Relaxed structures from a DFT study of Ti on Al's site at the threading mixed (a+c) dislocation in AlN (P63mc)

They can include metastable forms and reference structures, such as a clean host or a free molecule. Learned potentials proposed many of the starting structures, and made any amorphous part.

The defect in the dipole's cell (Al335N336Ti, net moment 1 μB), relaxed in r2SCAN:
672
Lattice="18.421 -18.8895 1.8583 18.7425 18.8895 -2.6399 0 0 9.9566" pbc="T T T"
N 16.713 11.745 -1.461
N 22.896 11.656 -1.544
Al 27.486 7.234 -1.408
N 19.835 11.698 -1.419
Al 25.937 9.854 -1.269
N 21.569 14.376 -1.271
N 15.373 14.499 -1.287
Al 13.496 9.948 -1.158
N 18.496 14.42 -1.223
Al 24.433 7.208 -1.081
Al 26.067 4.578 -1.046
Al 15.11 7.207 -1.002
Al 22.875 9.872 -0.999
Al 24.463 12.521 -1.017
N 20.399 17.1 -0.959
Al 18.258 7.216 -0.885
Al 21.366 7.202 -0.911
Al 16.656 9.922 -0.938
Al 19.787 9.895 -0.888
Al 15.15 12.653 -0.906
N 17.32 17.159 -0.932
Al 27.891 2.025 -0.77
Al 16.833 4.517 -0.8
Al 19.956 4.52 -0.771
Al 23.035 4.519 -0.844
Al 18.307 12.6 -0.78
Al 21.41 12.57 -0.816
Al 31.405 1.249 -0.654
Al 24.844 1.849 -0.679
Al 34.502 0.998 -0.619
Al 18.679 1.82 -0.582
Al 21.766 1.819 -0.607
Al 17 15.338 -0.555
Al 20.088 15.286 -0.559
Al 29.582 -0.5 -0.521
Al 23.581 -0.879 -0.392
Al 26.654 -0.806 -0.4
N 31.871 4.677 -0.297
Al 18.916 18.013 -0.252
Al 9.443 0.452 -0.072
Al 33.413 3.709 -0.083
Al 28.609 -3.474 0.045
N 7.096 4.412 -0.016
Al 6.555 0.777 0.058
Al 3.5 0.868 0.071
Al 13.179 -3.684 0.234
N 28.978 4.642 0.33
N 8.834 7.094 0.295
Al 5.432 3.536 0.39
N 10.401 9.905 0.436
Al 30.344 -6.131 0.49
N 10.376 4.269 0.476
N 27.437 7.249 0.471
N 8.721 -4.67 0.634
Al 8.622 3.432 0.601
N 11.966 7.116 0.646
N 25.897 9.88 0.615
Al 11.768 -6.376 0.709
Al 30.549 3.879 0.736
Al 7.194 6.205 0.697
N 7.173 -7.278 0.792
N 26.052 4.557 0.835
N 24.413 7.21 0.806
N 13.52 9.948 0.759
Al 29.015 6.4 0.889
N 15.126 7.197 0.911
N 22.85 9.888 0.893
N 24.413 12.56 0.87
Al 10.256 -9.023 0.977
Al 10.275 -3.879 1.001
N 32.672 -1.55 0.964
N 13.678 4.412 0.961
N 23.044 4.507 1.048
Al 10.363 6.123 1.036
N 18.268 7.211 1.019
N 21.364 7.201 0.985
Al 27.471 9.005 1.041
N 16.664 9.929 0.97
N 19.779 9.906 1.011
N 15.158 12.674 1.001
N 27.939 1.95 1.114
N 16.854 4.498 1.108
N 19.973 4.507 1.129
N 18.289 12.622 1.123
N 21.375 12.597 1.08
Al 8.745 -6.418 1.204
N 5.826 -4.578 1.17
Al 32.351 -3.367 1.169
N 31.428 1.382 1.243
N 24.87 1.822 1.22
Al 11.936 8.973 1.185
N 34.509 1.045 1.287
N 12.502 1.611 1.327
N 15.606 1.764 1.311
N 18.701 1.802 1.32
N 21.789 1.802 1.294
Al 25.981 6.344 1.308
Al 13.512 11.787 1.347
N 20.027 15.322 1.34
N 16.925 15.36 1.341
N 29.564 -0.54 1.353
Al 27.621 3.741 1.391
Al 13.556 6.26 1.414
Al 24.408 8.984 1.372
N 7.797 -1.971 1.5
N 20.52 -0.907 1.526
N 23.6 -0.9 1.507
N 26.665 -0.841 1.493
Al 12.161 3.44 1.538
Al 22.927 6.305 1.543
Al 15.074 9.027 1.459
Al 22.912 11.651 1.545
N 4.731 -1.837 1.611
N 11.32 -1.333 1.632
N 14.351 -0.996 1.633
N 17.436 -0.918 1.565
Al 24.614 3.631 1.638
Al 16.713 6.317 1.596
Al 19.838 6.312 1.634
Al 18.22 9.015 1.586
Al 21.332 8.989 1.556
Al 16.693 11.728 1.612
N 18.862 18.052 1.645
N 22.324 -14.389 1.714
N 19.209 -14.338 1.733
Al 7.387 -3.752 1.731
N 19.238 -3.614 1.749
N 22.333 -3.618 1.723
Al 34.288 -0.782 1.651
Al 15.321 3.584 1.715
Al 21.548 3.611 1.75
Al 19.831 11.687 1.66
Al 15.268 14.462 1.734
N 25.458 -3.592 1.776
Al 31.322 -0.509 1.781
N 9.415 0.484 1.79
Al 18.449 3.615 1.773
N 33.388 3.786 1.787
Al 18.457 14.393 1.847
Al 21.55 14.355 1.812
N 16.153 -14.269 1.893
N 20.931 -11.687 1.872
N 24.078 -11.739 1.927
N 22.545 -9.022 1.928
N 20.934 -6.318 1.869
N 24.058 -6.323 1.9
N 16.172 -3.634 1.862
N 28.653 -3.486 1.949
N 6.563 0.817 1.947
Al 23.371 0.917 1.931
Al 26.474 0.993 1.871
Al 29.577 1.374 1.914
Al 18.847 -17.975 1.962
N 17.834 -11.645 1.975
N 19.428 -8.993 1.957
N 25.69 -9.032 2.043
N 17.84 -6.309 1.959
Al 4.401 -3.646 1.988
Al 14.128 0.834 2.008
N 3.516 0.896 1.969
Al 17.196 0.898 1.988
Al 20.28 0.907 1.97
Al 33.04 2.005 2.046
N 16.341 -8.981 2.131
N 27.207 -6.269 2.064
N 13.153 -3.76 2.101
Al 17.291 17.123 2.14
Al 20.37 17.073 2.116
Al 20.733 -15.296 2.22
N 14.777 -6.343 2.184
Al 19.014 -1.802 2.204
Al 22.096 -1.8 2.175
Al 25.187 -1.764 2.179
Al 28.291 -1.64 2.171
Al 11.175 0.522 2.176
Al 17.666 -15.254 2.305
N 14.768 -11.609 2.25
Al 15.946 -1.824 2.28
Al 9.488 -1.487 2.334
Al 6.348 -1.019 2.283
Al 3.25 -0.925 2.345
N 5.453 3.57 2.297
Al 22.473 -12.618 2.424
N 13.267 -8.975 2.45
N 30.399 -6.156 2.409
Al 20.807 -4.507 2.37
Al 23.92 -4.499 2.384
Al 12.9 -1.97 2.395
Al 19.373 -12.58 2.454
Al 20.981 -9.903 2.509
Al 24.101 -9.933 2.548
Al 19.402 -7.2 2.521
Al 22.501 -7.213 2.485
Al 17.737 -4.507 2.45
Al 27.089 -4.42 2.506
N 8.637 3.437 2.492
N 30.416 3.712 2.505
Al 16.318 -12.535 2.646
Al 17.899 -9.879 2.619
Al 25.639 -7.2 2.581
N 11.716 -6.345 2.588
N 7.22 6.22 2.606
N 11.725 -11.6 2.67
Al 27.241 -9.953 2.736
Al 16.343 -7.204 2.692
Al 14.718 -4.553 2.652
Al 8.195 1.593 2.651
Al 5.114 1.741 2.66
Al 2.033 1.802 2.669
Al 28.791 -7.131 2.825
N 10.147 -3.663 2.771
Al 31.96 4.609 2.816
N 28.957 6.362 2.769
Al 14.84 -9.856 2.881
N 10.205 -8.998 2.858
N 27.424 8.98 2.925
Al 13.296 -12.483 3.042
Al 13.297 -7.211 3.011
Al 30.372 -4.32 3.01
N 32.168 -3.443 3.024
Al 7.099 4.372 3.047
N 10.418 6.123 2.959
N 8.69 -6.364 3.083
Al 11.706 -4.557 3.104
N 11.972 8.959 3.103
N 25.928 6.311 3.195
Al 11.788 -9.856 3.267
N 27.524 3.668 3.256
N 13.585 6.244 3.324
N 24.371 8.967 3.261
N 13.535 11.802 3.268
N 12.143 3.45 3.43
Al 29.088 4.618 3.447
N 22.887 6.281 3.438
Al 8.802 7.08 3.355
N 15.092 9.027 3.37
N 22.895 11.656 3.434
Al 10.264 -7.251 3.451
N 34.228 -0.769 3.538
N 24.55 3.592 3.53
N 16.709 6.304 3.502
N 19.813 6.297 3.534
N 18.218 9.017 3.49
N 21.313 8.984 3.452
Al 10.365 9.892 3.499
N 16.704 11.755 3.522
N 7.286 -3.666 3.597
N 15.3 3.563 3.621
N 21.5 3.581 3.649
Al 10.418 4.295 3.561
Al 27.485 7.235 3.57
N 19.833 11.699 3.559
N 31.297 -0.542 3.653
N 18.416 3.59 3.677
Al 11.947 7.126 3.707
Al 25.937 9.854 3.709
N 18.495 14.421 3.75
N 21.569 14.376 3.706
N 15.351 14.531 3.661
Al 8.839 -4.628 3.752
N 23.321 0.881 3.833
N 26.423 0.952 3.773
N 29.533 1.311 3.804
Al 13.493 9.952 3.818
N 18.86 -17.946 3.863
Al 7.22 -7.26 3.89
N 4.33 -3.599 3.879
N 14.101 0.799 3.903
N 17.16 0.865 3.887
N 20.236 0.874 3.871
N 33.023 2.046 3.926
Al 26.066 4.578 3.932
Al 24.433 7.208 3.897
Al 32.628 -1.674 4.021
Al 13.655 4.455 4.022
Al 15.109 7.209 3.975
Al 16.652 9.927 4.04
Al 22.875 9.872 3.979
Al 24.463 12.521 3.961
N 20.398 17.101 4.018
N 17.32 17.164 4.045
N 20.749 -15.27 4.122
N 18.971 -1.836 4.103
N 22.054 -1.833 4.075
N 25.145 -1.8 4.081
N 28.235 -1.69 4.07
N 11.155 0.552 4.051
Al 23.034 4.52 4.134
Al 18.257 7.218 4.093
Al 21.366 7.203 4.067
Al 19.786 9.896 4.09
Al 15.135 12.675 4.062
N 17.669 -15.223 4.2
N 15.904 -1.864 4.177
N 9.43 -1.381 4.235
N 6.288 -0.965 4.185
N 3.192 -0.879 4.245
Al 27.89 2.024 4.206
Al 16.833 4.518 4.178
Al 19.956 4.52 4.207
Al 18.306 12.602 4.198
Al 21.409 12.57 4.162
N 22.483 -12.597 4.326
Al 5.838 -4.6 4.268
N 17.692 -4.536 4.343
N 20.771 -4.531 4.269
N 23.885 -4.524 4.289
N 12.88 -2.025 4.273
Al 31.4 1.237 4.321
Al 24.841 1.85 4.298
N 19.371 -12.561 4.35
N 20.973 -9.897 4.409
N 19.375 -7.21 4.417
N 22.487 -7.223 4.389
N 27.028 -4.457 4.415
Al 34.489 0.984 4.352
Al 12.503 1.677 4.397
Al 15.589 1.794 4.386
Al 18.678 1.821 4.396
Al 21.764 1.82 4.371
Al 17.012 15.342 4.418
Al 20.09 15.286 4.418
N 16.301 -12.512 4.532
N 17.877 -9.873 4.511
N 24.109 -9.93 4.455
N 25.638 -7.217 4.493
N 14.655 -4.589 4.536
Al 29.568 -0.508 4.462
N 8.143 1.657 4.541
Al 17.377 -17.032 4.59
N 16.299 -7.217 4.58
Al 7.744 -2.045 4.599
Al 17.419 -0.894 4.643
Al 20.497 -0.889 4.604
Al 23.575 -0.877 4.586
Al 26.642 -0.802 4.571
N 1.986 1.843 4.568
N 5.071 1.788 4.559
N 27.262 -9.971 4.652
N 28.796 -7.182 4.742
Al 4.7 -1.869 4.689
Al 11.291 -1.213 4.727
Al 14.338 -0.953 4.709
N 31.874 4.677 4.681
Al 18.919 18.016 4.726
Al 19.246 -14.371 4.816
Al 22.345 -14.418 4.788
N 14.8 -9.862 4.767
N 30.131 -4.402 4.83
Al 19.223 -3.596 4.828
Al 22.305 -3.6 4.798
Al 25.409 -3.567 4.844
N 13.251 -12.5 4.92
N 13.239 -7.238 4.895
Al 20.925 -6.305 4.947
Al 16.17 -3.608 4.947
Al 9.442 0.452 4.907
Al 33.413 3.703 4.894
Al 16.212 -14.309 4.986
Al 24.072 -11.751 4.995
Al 20.945 -11.7 4.951
Al 19.439 -8.99 5.038
Al 22.539 -9.019 5.002
Al 17.845 -6.296 5.042
Al 24.035 -6.308 4.972
N 11.621 -4.637 4.972
Al 28.543 -3.47 5.011
Al 6.554 0.777 5.036
Al 3.497 0.867 5.049
N 7.095 4.412 4.963
Al 17.87 -11.659 5.062
N 11.741 -9.879 5.149
Al 25.668 -9.033 5.109
Al 27.171 -6.252 5.124
Al 16.369 -8.979 5.22
Al 13.179 -3.684 5.213
Al 14.824 -11.63 5.344
N 10.205 -7.282 5.331
Al 14.799 -6.323 5.279
N 28.98 4.643 5.308
N 8.833 7.093 5.273
Al 30.306 -6.154 5.441
Al 5.431 3.536 5.369
N 27.437 7.249 5.45
N 10.397 9.901 5.417
Al 13.311 -8.987 5.544
N 10.376 4.269 5.455
N 8.72 -4.67 5.612
Al 8.622 3.432 5.579
N 11.966 7.117 5.625
N 25.897 9.88 5.594
Al 11.768 -6.376 5.688
Al 30.552 3.878 5.71
Al 7.193 6.204 5.675
N 13.524 9.951 5.738
Al 11.786 -11.627 5.768
N 7.173 -7.278 5.771
N 26.052 4.558 5.813
N 24.413 7.21 5.784
N 24.414 12.56 5.848
N 32.67 -1.544 5.933
N 13.678 4.413 5.939
Al 29.016 6.401 5.867
N 15.126 7.197 5.889
N 16.664 9.932 5.947
N 22.851 9.888 5.871
Al 10.256 -9.023 5.956
Al 10.275 -3.879 5.979
N 23.043 4.508 6.026
Al 10.363 6.123 6.015
N 18.268 7.212 5.997
N 21.364 7.201 5.963
Al 27.471 9.005 6.02
N 19.78 9.906 5.989
N 15.163 12.699 5.975
N 5.826 -4.578 6.148
N 27.939 1.953 6.091
N 16.854 4.498 6.086
N 19.972 4.507 6.107
N 18.294 12.624 6.101
N 21.377 12.597 6.058
Al 8.745 -6.418 6.182
N 31.427 1.386 6.217
N 24.866 1.826 6.198
Al 11.937 8.973 6.163
Al 32.461 -3.324 6.33
N 29.557 -0.534 6.336
N 34.507 1.052 6.257
N 12.502 1.611 6.305
N 15.606 1.764 6.29
N 18.7 1.802 6.299
N 21.787 1.803 6.272
Al 25.981 6.345 6.286
Al 13.533 11.784 6.338
N 20.042 15.323 6.317
N 16.968 15.367 6.32
Al 27.621 3.743 6.367
Al 13.556 6.26 6.392
Al 15.077 9.025 6.438
Al 24.408 8.984 6.35
N 17.329 -16.996 6.486
N 7.797 -1.971 6.478
N 17.436 -0.918 6.544
N 20.517 -0.907 6.505
N 23.594 -0.898 6.486
N 26.646 -0.826 6.465
Al 12.161 3.44 6.516
Al 22.927 6.305 6.522
Al 21.332 8.989 6.535
Al 22.913 11.651 6.523
N 4.731 -1.837 6.589
N 11.32 -1.333 6.61
N 14.351 -0.995 6.612
Al 34.295 -0.769 6.627
Al 24.613 3.633 6.617
Al 16.713 6.317 6.574
Al 19.837 6.313 6.612
Al 18.221 9.016 6.564
Al 16.697 11.731 6.585
Al 19.834 11.685 6.638
N 18.876 18.057 6.623
N 22.323 -14.39 6.692
N 19.207 -14.34 6.711
Al 7.387 -3.752 6.709
N 19.236 -3.614 6.728
N 22.326 -3.617 6.702
Al 15.321 3.584 6.693
Al 21.547 3.612 6.728
N 20.933 -6.318 6.848
N 16.171 -3.634 6.84
N 25.437 -3.589 6.754
Al 31.319 -0.5 6.757
N 9.415 0.484 6.769
Al 26.469 1.002 6.849
Al 18.449 3.615 6.752
N 33.387 3.787 6.765
Al 18.48 14.393 6.831
Al 21.558 14.354 6.791
Al 15.343 14.472 6.771
Al 18.841 -17.978 6.939
N 16.151 -14.272 6.871
N 20.93 -11.688 6.851
N 24.078 -11.739 6.905
N 19.427 -8.993 6.935
N 22.545 -9.022 6.906
N 17.839 -6.309 6.937
N 24.054 -6.322 6.879
N 28.558 -3.439 6.915
N 6.563 0.817 6.925
N 3.516 0.896 6.947
Al 20.279 0.907 6.948
Al 23.369 0.919 6.91
Al 29.579 1.388 6.896
N 17.834 -11.646 6.953
N 25.689 -9.033 7.021
N 27.202 -6.263 7.04
Al 4.402 -3.646 6.965
Al 14.128 0.834 6.986
Al 17.196 0.898 6.966
Al 33.04 2.007 7.026
N 16.341 -8.981 7.11
N 13.152 -3.76 7.079
Al 28.258 -1.606 7.149
Al 17.309 17.13 7.12
Al 20.379 17.074 7.095
Al 20.732 -15.297 7.198
N 14.768 -11.609 7.228
N 14.777 -6.343 7.163
Al 19.013 -1.802 7.182
Al 22.093 -1.799 7.153
Al 25.179 -1.76 7.157
Al 11.175 0.522 7.154
Al 17.663 -15.258 7.282
Al 20.803 -4.508 7.349
Al 15.945 -1.824 7.259
Al 9.488 -1.487 7.312
Al 6.348 -1.019 7.261
Al 3.25 -0.924 7.323
N 5.453 3.571 7.276
Al 19.373 -12.582 7.432
Al 22.472 -12.619 7.402
N 13.267 -8.975 7.428
N 30.389 -6.181 7.397
Al 17.736 -4.507 7.429
Al 23.909 -4.499 7.364
Al 12.899 -1.97 7.373
Al 20.98 -9.904 7.487
Al 24.1 -9.933 7.526
Al 19.401 -7.201 7.499
Al 22.499 -7.214 7.464
Al 27.054 -4.414 7.492
N 8.637 3.437 7.47
N 30.415 3.709 7.48
Al 16.318 -12.537 7.624
N 11.726 -11.6 7.648
Al 17.899 -9.88 7.597
Al 25.635 -7.2 7.557
N 11.716 -6.345 7.566
Al 14.718 -4.553 7.631
Al 8.194 1.594 7.629
Al 5.114 1.742 7.639
Al 2.033 1.803 7.647
N 7.221 6.222 7.584
Al 27.238 -9.956 7.716
Al 16.343 -7.204 7.67
N 10.148 -3.663 7.749
N 28.957 6.361 7.747
N 10.206 -8.999 7.836
Al 28.768 -7.146 7.812
Ti 30.341 -4.252 7.787
Al 31.959 4.608 7.793
Al 14.84 -9.856 7.859
N 10.419 6.124 7.937
N 27.424 8.98 7.903
Al 13.297 -12.484 8.02
Al 13.297 -7.211 7.989
Al 7.099 4.374 8.026
N 8.69 -6.364 8.061
Al 11.706 -4.557 8.082
N 11.974 8.961 8.079
Al 11.789 -9.857 8.245
N 32.326 -3.33 8.163
N 27.524 3.668 8.234
N 25.928 6.311 8.173
N 24.371 8.967 8.239
N 13.553 11.797 8.246
N 13.585 6.244 8.303
Al 8.805 7.084 8.335
N 15.095 9.024 8.348
Al 10.264 -7.251 8.429
N 12.142 3.45 8.408
Al 29.089 4.617 8.425
N 22.888 6.281 8.417
N 21.314 8.983 8.431
N 34.263 -0.736 8.516
N 24.551 3.591 8.509
Al 10.418 4.296 8.539
N 16.71 6.303 8.48
N 19.814 6.296 8.513
N 18.221 9.014 8.467
Al 10.373 9.902 8.48
N 7.288 -3.666 8.574
N 31.315 -0.524 8.627
N 15.3 3.563 8.6
N 21.501 3.58 8.627
Al 8.84 -4.628 8.73
N 18.416 3.59 8.655
Al 11.948 7.127 8.685
N 18.859 -17.944 8.84
N 20.237 0.873 8.849
N 23.323 0.88 8.811
N 26.428 0.95 8.752
N 29.537 1.32 8.785
Al 7.221 -7.261 8.868
N 4.335 -3.599 8.856
N 14.101 0.799 8.882
N 17.161 0.865 8.865
N 33.03 2.053 8.908
N 28.253 -1.685 9.05
Al 32.677 -1.615 9.022
N 11.156 0.552 9.029
Al 13.655 4.455 9
N 20.749 -15.269 9.1
N 18.973 -1.836 9.081
N 22.059 -1.833 9.055
N 25.156 -1.799 9.06
N 17.669 -15.222 9.177
Al 5.841 -4.6 9.246
N 20.775 -4.53 9.248
N 15.905 -1.864 9.155
N 9.431 -1.381 9.214
N 6.29 -0.964 9.163
N 3.197 -0.878 9.223
N 19.371 -12.561 9.328
N 22.484 -12.596 9.305
N 17.694 -4.535 9.322
N 23.899 -4.522 9.27
N 12.88 -2.025 9.252
N 20.974 -9.896 9.387
N 24.111 -9.928 9.433
N 19.376 -7.21 9.395
N 22.49 -7.221 9.367
N 27.069 -4.452 9.406
Al 12.503 1.677 9.376
Al 15.59 1.794 9.364
N 16.301 -12.512 9.51
N 17.877 -9.873 9.489
N 25.646 -7.213 9.47
N 14.656 -4.589 9.515
N 8.144 1.657 9.52
N 1.99 1.845 9.546
N 5.073 1.789 9.538
Al 17.377 -17.03 9.567
N 27.267 -9.963 9.632
N 16.3 -7.217 9.559
Al 7.745 -2.045 9.578
Al 17.421 -0.894 9.621
Al 20.5 -0.889 9.582
N 14.8 -9.862 9.745
N 28.816 -7.155 9.723
Al 4.703 -1.869 9.667
Al 11.291 -1.213 9.705
Al 14.338 -0.953 9.688
Al 19.246 -14.37 9.794
Al 22.345 -14.417 9.766
N 30.311 -4.334 9.776
Al 19.225 -3.597 9.807
Al 22.312 -3.6 9.777
Al 25.429 -3.565 9.829
N 13.251 -12.501 9.899
Al 20.946 -11.699 9.929
N 13.239 -7.238 9.873
Al 20.927 -6.305 9.925
N 11.621 -4.636 9.95
Al 16.171 -3.608 9.926
Al 16.212 -14.308 9.964
Al 17.87 -11.659 10.04
Al 24.073 -11.75 9.974
Al 19.439 -8.99 10.017
Al 22.541 -9.018 9.981
Al 17.846 -6.296 10.021
Al 24.04 -6.308 9.952
N 11.741 -9.88 10.127
Al 25.67 -9.03 10.089
Al 27.177 -6.251 10.111
Al 16.369 -8.979 10.199
Al 14.823 -11.63 10.322
N 10.206 -7.282 10.309
Al 14.799 -6.323 10.257
Al 13.311 -8.987 10.523
Al 11.786 -11.627 10.747
N 17.337 -16.988 11.465
